{"formula": "Rb2VF4", "sg": "I4/mmm", "case": "+1% biaxial strain in the (001) plane", "xc": "HSE06", "length of lattice vector a [angstrom]": 4.231, "unit-cell edge length c [angstrom]": 13.87, "ρ [g cm⁻³]": 3.985, "average nearest-neighbor distance ⟨dNN⟩ [angstrom]": 2.303, "d_min(V–first shell) [angstrom]": 2.082, "maximum first-shell bond length around vanadium [angstrom]": 2.115}